Calculated properties

When a cadmium-on-calcium substitution (Cd_Ca) in RhLa₂CaBa (No. 10) (1/6 substitution) is calculated with HSE06 hybrid DFT, the DOS near E_F (about ±0.4 eV) is 0.738 states/eV per atom.